DFT results

At the BEEF-vdW level, dilithium disulfide in F-43m shows a formation energy of -0.44 eV per atom.

According to r²SCAN-L, PtCu6In in P-6m2 (remark: doubtful: it includes the strain energy of another functional's geometry) has a formation energy of -0.05 eV per atom.